First-principles data

1. Zr4RhAg [P4/mmm]: DFT-r2SCAN Zr 4d PDOS at EF (states/eV/Zr atom) 0.54, Rh 4d PDOS at EF (states/eV/Rh atom) 0.65, Ag 4d PDOS at EF (states/eV/Ag atom) 0.049
2. Cu1 Hf4 Ni1 [P4/mmm, no. 123]: DFT-r2SCAN Hf 5d PDOS at EF (states/eV/Hf atom) 0.57, Ni 3d PDOS at EF (states/eV/Ni atom) 0.67, Cu 3d PDOS at EF (states/eV/Cu atom) 0.10
3. Ru1 Sc1 Si2 [Pnma, no. 62]: DFT-r2SCAN Sc 3d PDOS at EF (states/eV/Sc atom) 0.65, Ru 4d PDOS at EF (states/eV/Ru atom) 0.78, Si 3p PDOS at EF (states/eV/Si atom) 0.22
4. Ca2AuSn3 [Fmmm]: DFT-r2SCAN Ca 3d PDOS at EF (states/eV/Ca atom) 0.33, Au 5d PDOS at EF (states/eV/Au atom) 0.060, Sn 5s PDOS at EF (states/eV/Sn atom) 0.037, Sn 5p PDOS at EF (states/eV/Sn atom) 0.28
5. Ge1 In1 Sr1 [Pnma, no. 62]: DFT-r2SCAN Sr 4d PDOS at EF (states/eV/Sr atom) 0.20, In 5s PDOS at EF (states/eV/In atom) 0.10, In 5p PDOS at EF (states/eV/In atom) 0.17, Ge 4s PDOS at EF (states/eV/Ge atom) 0.052, Ge 4p PDOS at EF (states/eV/Ge atom) 0.22
6. Ru1 Y3 [Pnma, no. 62]: DFT-r2SCAN Y 4d PDOS at EF (states/eV/Y atom) 0.64, Ru 4d PDOS at EF (states/eV/Ru atom) 0.27
7. Ag1 Al1 Pd4 [P4/mmm, no. 123]: DFT-r2SCAN Pd 4d PDOS at EF (states/eV/Pd atom) 0.40, Ag 4d PDOS at EF (states/eV/Ag atom) 0.060, Al 3p PDOS at EF (states/eV/Al atom) 0.29
8. Hf2 Rh1 Ta2 [I4/mmm, no. 139]: DFT-r2SCAN Hf 5d PDOS at EF (states/eV/Hf atom) 0.77, Ta 5d PDOS at EF (states/eV/Ta atom) 0.99, Rh 4d PDOS at EF (states/eV/Rh atom) 0.43
9. Fe1 Pt3 Rh12 [P4/mmm, no. 123]: DFT-r2SCAN Fe 3d PDOS at EF (states/eV/Fe atom) 0.44, Rh 4d PDOS at EF (states/eV/Rh atom) 1.38, Pt 5d PDOS at EF (states/eV/Pt atom) 1.09
10. Ag2 Sr1 Zn1 [Cmcm, no. 63]: DFT-r2SCAN Sr 4d PDOS at EF (states/eV/Sr atom) 0.49, Ag 4d PDOS at EF (states/eV/Ag atom) 0.028, Zn 3d PDOS at EF (states/eV/Zn atom) 0.004
11. Bi2 In2 K3 [Immm, no. 71]: r2SCAN+rVV10 In 5s PDOS at EF (states/eV/In atom) 0.010, In 5p PDOS at EF (states/eV/In atom) 0.47, Bi 6s PDOS at EF (states/eV/Bi atom) 0.009, Bi 6p PDOS at EF (states/eV/Bi atom) 0.22
12. Ba2MgAu4Sn3 [P-4m2]: DFT-r2SCAN Ba 5d PDOS at EF (states/eV/Ba atom) 0.55, Au 5d PDOS at EF (states/eV/Au atom) 0.088, Sn 5s PDOS at EF (states/eV/Sn atom) 0.037, Sn 5p PDOS at EF (states/eV/Sn atom) 0.52
13. Bi4 Ni1 Pa2 [P4̄m2, no. 115]: r2SCAN+rVV10 Pa 6d PDOS at EF (states/eV/Pa atom) 0.26, Pa 5f PDOS at EF (states/eV/Pa atom) 2.44, Ni 3d PDOS at EF (states/eV/Ni atom) 0.29, Bi 6s PDOS at EF (states/eV/Bi atom) 0.015, Bi 6p PDOS at EF (states/eV/Bi atom) 0.19
14. Ni2Pd3Pt [C2/m]: DFT-r2SCAN Ni 3d PDOS at EF (states/eV/Ni atom) 0.83, Pd 4d PDOS at EF (states/eV/Pd atom) 0.62, Pt 5d PDOS at EF (states/eV/Pt atom) 0.57
15. TbNi4P2 [P42/mnm]: DFT-r2SCAN Tb 5d PDOS at EF (states/eV/Tb atom) 0.52, Ni 3d PDOS at EF (states/eV/Ni atom) 0.88, P 3p PDOS at EF (states/eV/P atom) 0.39
16. B2 Ru5 Sc2 W1 [P4/mbm, no. 127]: DFT-r2SCAN Sc 3d PDOS at EF (states/eV/Sc atom) 0.38, W 5d PDOS at EF (states/eV/W atom) 0.37, Ru 4d PDOS at EF (states/eV/Ru atom) 0.71, B 2p PDOS at EF (states/eV/B atom) 0.24
17. Ag2 La4 N1 [I4/mmm, no. 139]: DFT-r2SCAN La 5d PDOS at EF (states/eV/La atom) 1.26, La 4f PDOS at EF (states/eV/La atom) 0.094, Ag 4d PDOS at EF (states/eV/Ag atom) 0.068, N 2p PDOS at EF (states/eV/N atom) 0.071
18. Ag2 Ca1 La1 [Fm3̄m, no. 225]: DFT-r2SCAN Ca 3d PDOS at EF (states/eV/Ca atom) 0.49, La 5d PDOS at EF (states/eV/La atom) 1.36, La 4f PDOS at EF (states/eV/La atom) 0.16, Ag 4d PDOS at EF (states/eV/Ag atom) 0.051
19. Al2 In1 Y2 [P4/mbm, no. 127]: DFT-r2SCAN Y 4d PDOS at EF (states/eV/Y atom) 0.75, In 5s PDOS at EF (states/eV/In atom) 0.050, In 5p PDOS at EF (states/eV/In atom) 0.19, Al 3p PDOS at EF (states/eV/Al atom) 0.39
20. Ag3 Cl1 F5 [C2/m, no. 12]: DFT-r2SCAN Ag 4d PDOS at EF (states/eV/Ag atom) 0.32, Cl 3p PDOS at EF (states/eV/Cl atom) 0.33, F 2p PDOS at EF (states/eV/F atom) 0.13
21. Pd8 Y3 Zn1 [R3m, no. 160]: DFT-r2SCAN Y 4d PDOS at EF (states/eV/Y atom) 0.40, Pd 4d PDOS at EF (states/eV/Pd atom) 0.25, Zn 3d PDOS at EF (states/eV/Zn atom) 0.003
22. Sr2Rh4GaAs3 [P-4m2]: DFT-r2SCAN Sr 4d PDOS at EF (states/eV/Sr atom) 0.37, Rh 4d PDOS at EF (states/eV/Rh atom) 0.54, Ga 4s PDOS at EF (states/eV/Ga atom) 0.056, Ga 4p PDOS at EF (states/eV/Ga atom) 0.46, As 4s PDOS at EF (states/eV/As atom) 0.027, As 4p PDOS at EF (states/eV/As atom) 0.37
23. Ir1 Pd1 Rh1 S4 [Imma, no. 74]: DFT-r2SCAN Pd 4d PDOS at EF (states/eV/Pd atom) 0.97, Rh 4d PDOS at EF (states/eV/Rh atom) 0.46, Ir 5d PDOS at EF (states/eV/Ir atom) 0.62, S 3p PDOS at EF (states/eV/S atom) 0.46
24. La2 Mg1 Ni1 [P4/mmm, no. 123]: DFT-r2SCAN La 5d PDOS at EF (states/eV/La atom) 0.86, La 4f PDOS at EF (states/eV/La atom) 0.099, Ni 3d PDOS at EF (states/eV/Ni atom) 0.43